DFT results

## Sr3Ge2As4 (P21/c), (10-1) surface, ending in Ge over GeAs
r2SCAN+rVV10 results
direction-averaged surface stress (tensile positive): 0.4 N/m

## In1 Zr1 (P4/mmm, tetragonal), (101) slab, top layer In1 Zr1, then In1 Zr1
r2SCAN results
direction-averaged surface stress (tensile positive): 1.7 N/m

## Ba3 Fe2 O6 (I4/mmm, tetragonal), (001) slab, top layer O, then Ba
r2SCAN+U results
direction-averaged surface stress (tensile positive): 1.1 N/m

## In2 Se1 (Pnnm, orthorhombic), (100) slab, top layer In, then Se and In
r2SCAN+rVV10 results
direction-averaged surface stress (tensile positive): 0.7 N/m

## C4 Mo1 Ta4 (I4/m, tetragonal), (110) slab, top layer a half-occupied layer of Mo, then TaC
r2SCAN results
direction-averaged surface stress (tensile positive): 1.9 N/m

## rhombohedral Sb2Te3 (R-3m), (01-111) surface, ending in Te (out of SbTe) over Sb (out of SbTe) and Te
r2SCAN+rVV10 results
direction-averaged surface stress (tensile positive): 0.1 N/m

## BaPdGe3 (I4mm), (100) surface, ending in BaPdGe3 over BaPdGe3
r2SCAN results
direction-averaged surface stress (tensile positive): 1.3 N/m

## GdIn3 (Pm-3m), (111) surface, ending in GdIn3 over GdIn3
r2SCAN results
direction-averaged surface stress (tensile positive): 1.4 N/m

## C11H16NO5P (P21), (001) surface, ending in H over H and 2 C
r2SCAN+rVV10 results
direction-averaged surface stress (tensile positive): 0.0 N/m

## Rh (P6_3/mmc, hexagonal), (10-11) slab, top layer a half-occupied layer of Rh, then Rh and Rh
r2SCAN results
direction-averaged surface stress (tensile positive): 2.5 N/m

## Hf6 N8 Sc1 (Fm-3m, cubic), (111) slab, top layer a half-occupied layer of Hf, then 4 N
r2SCAN results
direction-averaged surface stress (tensile positive): -1.0 N/m

## Pd5S2 (C2/c), (100) surface, ending in half a plane of Pd over Pd and S
r2SCAN results
direction-averaged surface stress (tensile positive): 0.1 N/m

## La1 Ni1 Zn1 (P-62m, hexagonal), (10-10) slab, top layer La, then Ni
r2SCAN results
direction-averaged surface stress (tensile positive): 0.7 N/m

## HfGa2-type TiAl2, (101) slab, top layer Al, then Al, Al and Ti
r2SCAN results
direction-averaged surface stress (tensile positive): 1.9 N/m

## Ba5 In5 O12 (P-1, triclinic), (010) slab, top layer a half-occupied layer of InO, then BaO
r2SCAN results
direction-averaged surface stress (tensile positive): 0.8 N/m

## B2 ZrCo (Pm-3m), (110) surface, ending in ZrCo over ZrCo
r2SCAN results
direction-averaged surface stress (tensile positive): 3.1 N/m

## CaBe2Ge2-type UCo2P2, (001) slab, top layer a half-occupied layer of P, then Co
r2SCAN results
direction-averaged surface stress (tensile positive): 2.7 N/m

## Cd1 Ga4 S1 Sb4 (R3m, rhombohedral), (11-20) slab, top layer Cd1 Ga4 S1 Sb4, then Cd1 Ga4 S1 Sb4
r2SCAN+rVV10 results
direction-averaged surface stress (tensile positive): 0.4 N/m

## Ruddlesden-Popper Ca3Ru2O7, (110) slab, top layer O (out of CaO), then Ca (out of CaO) and O
r2SCAN results
direction-averaged surface stress (tensile positive): 0.5 N/m

## Al1 Pt2 (Pnma, orthorhombic), (100) slab, top layer Pt, then Pt and Al
r2SCAN results
direction-averaged surface stress (tensile positive): 1.7 N/m

## CaNbO4 (P-1), (001) surface, ending in 2 O over Ca
r2SCAN results
direction-averaged surface stress (tensile positive): 0.2 N/m

## BaMo(BO3)2 (P-1), (100) surface, ending in half a plane of O over B, O, half a plane of O and BaMo
r2SCAN+U results
direction-averaged surface stress (tensile positive): 0.5 N/m

## Ag1 Al1 Cd1 Te3 (Cm, monoclinic), (010) slab, top layer Ag1 Al1 Cd1 Te3, then Ag1 Al1 Cd1 Te3
r2SCAN+rVV10 results
direction-averaged surface stress (tensile positive): 0.5 N/m

## Al1 Pt1 U1 (P-62m, hexagonal), (10-10) slab, top layer U, then Pt
r2SCAN results
direction-averaged surface stress (tensile positive): 1.5 N/m

## Ba3 Sc1 Te5 (P6_3/mcm, hexagonal), (10-11) slab, top layer a half-occupied layer of BaTe, then Te
r2SCAN+rVV10 results
direction-averaged surface stress (tensile positive): 0.0 N/m

## Ge2 Sr1 (P-3m1, trigonal), (10-11) slab, top layer Ge, then Sr
r2SCAN results
direction-averaged surface stress (tensile positive): 1.4 N/m

## Ni1 P1 (Cmc2_1, orthorhombic), (110) slab, top layer Ni, then P
r2SCAN results
direction-averaged surface stress (tensile positive): 0.2 N/m

## Ag1 Se4 Te2 (P-1, triclinic), (010) slab, top layer a half-occupied layer of Te, then Se
r2SCAN+rVV10 results
direction-averaged surface stress (tensile positive): 0.6 N/m

## Ag2 Al7 Ca3 (R-3m, rhombohedral), (0001) slab, top layer a half-occupied layer of Al, then Ca
r2SCAN results
direction-averaged surface stress (tensile positive): 1.6 N/m

## La3ZrSb5 (P63/mcm), (11-20) surface, ending in Sb over 2 La
r2SCAN+rVV10 results
direction-averaged surface stress (tensile positive): 0.9 N/m

## Ba1 Mg2 O3 (Immm, orthorhombic), (101) slab, top layer a half-occupied layer of Ba, then O
r2SCAN results
direction-averaged surface stress (tensile positive): 1.5 N/m

## As2 Ba1 Co2 O8 (R-3, rhombohedral), (0001) slab, top layer a half-occupied layer of Ba, then O
r2SCAN+U results
direction-averaged surface stress (tensile positive): -0.3 N/m